Calculated properties

At the PBE level, CsBa2AsBr2 (Amm2) shows a volume of 42.1 Å³ per atom.
According to PBEsol, the (010) face of iron(III) niobate (Cmmm) (10.1 Å thick film) (remark: not the ground state) has a spin polarisation near the Fermi level of -23.31 % and a largest spin moment on one atom of 3.954 μB.